Formula  Symmetry  Case  Functional  Remark  Result
Pd  Fm3̄m  S–vacancy complex, nearest neighbors of S: 8 Pd  r²SCAN  run without spin, though r2SCAN would give the crystal moments; rough, from a coarse k-mesh  relaxation volume ΔV_rel 2.0 Å³
alpha-Ti  P63/mmc  Cr on Ti's site  PBEsol  this method missed its lab check  relaxation volume ΔV_rel -4.5 Å³; rate of change of formation energy with (001) in-plane biaxial tensile strain 25 meV/%; strain coefficient of the formation energy for uniaxial stress along [100], tension positive 7 meV/%
Si  -  Caᵢ defect, ground-state structure at each charge state q  HSE06  -  relaxation volume in charge state +2 with the Fermi level at the valence band maximum 24.0 Å³; trace of the relaxation volume tensor for q = +2, E_F at the CBM 18.3 Å³; formation energy shift per percent of tensile biaxial (001) strain, q = +2, at E_F = E_V -185 meV/%; dE_f/dε (uniaxial stress ∥ [110], tensile ε > 0, q = +2, E_F = E_VBM) -86 meV/%
GaN  -  As_Ga defect, ground-state structure at each charge state q  DD-r²SCAN  not checked against measurements  relaxation volume in charge state +2 with the Fermi level at the valence band maximum 0.2 Å³; trace of the relaxation volume tensor for q = +2, E_F at the CBM 12.3 Å³; formation energy shift per percent of tensile biaxial (001) strain, q = +2, at E_F = E_V -63 meV/%; dE_f/dε (uniaxial stress ∥ [100], tensile ε > 0, q = +2, E_F = E_VBM) -21 meV/%
Al₂Ti  Cmmm  Clᵢ defect, a < b setting  r²SCAN  a host atom left its site as it relaxed  relaxation volume in a 216-site supercell 25.2 Å³; d_min(defect–Al) 2.15 Å; Q_Bader(Cl), defect atom -1.43 e
hexagonal La₂O₃  -  Ruᵢ defect, at the lowest point of the migration energy curve  PBEsol  not checked against measurements  relaxation volume in charge state +1 with the Fermi level at the valence band maximum 10.9 Å³; trace of the relaxation volume tensor for q = +1, E_F at the CBM 11.3 Å³
zinc-blende GaP  F-43m  O on P's site next to a vacancy of Ga, in its lowest form at each charge  DD-r²SCAN  not checked against measurements  relaxation volume in charge state -2 with the Fermi level at the valence band maximum -24.0 Å³; trace of the relaxation volume tensor for q = -2, E_F at the CBM -18.3 Å³; formation energy shift per percent of tensile biaxial (001) strain, q = -2, at E_F = E_V 156 meV/%; lowest slope of formation energy vs. tensile strain among defect orientations, uniaxial stress along [110], charge -2, Fermi level at the valence band maximum 50 meV/%; max. dE_f/dε over orientations (uniaxial stress ∥ [110], tensile ε > 0, q = -2, E_F = E_VBM) 102 meV/%
zinc-blende InP  F-43m  Ge on P's site, in its lowest form at each charge  r²SCAN  -  relaxation volume in charge state -1 with the Fermi level at the valence band maximum 6.5 Å³; trace of the relaxation volume tensor for q = -1, E_F at the CBM -7.2 Å³; formation energy shift per percent of tensile biaxial (001) strain, q = -1, at E_F = E_V -25 meV/%; dE_f/dε (uniaxial stress ∥ [110], tensile ε > 0, q = -1, E_F = E_VBM) -12 meV/%
zinc-blende BN  -  Ruᵢ defect, at the lowest point of the migration energy curve  r²SCAN  a rival form or path lies close; not checked against measurements  relaxation volume in charge state +1 with the Fermi level at the valence band maximum 24.4 Å³; trace of the relaxation volume tensor for q = +1, E_F at the CBM 24.9 Å³
quartz (O₂Si)  P3₂21  C_Si defect, ground-state structure at each charge state q  DD-r²SCAN  not checked against measurements  relaxation volume in charge state +1 with the Fermi level at the valence band maximum -15.3 Å³; trace of the relaxation volume tensor for q = +1, E_F at the CBM 5.3 Å³
HfO₄Zr  Pc  Geᵢ defect, ordered alloy, lowest-energy configuration along the migration path  r²SCAN  a rival form or path lies close; not checked against measurements  relaxation volume in charge state +4 with the Fermi level at the valence band maximum 22.5 Å³; trace of the relaxation volume tensor for q = +4, E_F at the CBM 30.8 Å³
anatase (O₂Ti)  -  Al_Ti defect, ground-state structure at each charge state q  DD-r²SCAN  not checked against measurements  relaxation volume in charge state -1 with the Fermi level at the valence band maximum -3.8 Å³; trace of the relaxation volume tensor for q = -1, E_F at the CBM -3.6 Å³; formation energy shift per percent of tensile biaxial (001) strain, q = -1, at E_F = E_V -8 meV/%; dE_f/dε (uniaxial stress ∥ [100], tensile ε > 0, q = -1, E_F = E_VBM) -3 meV/%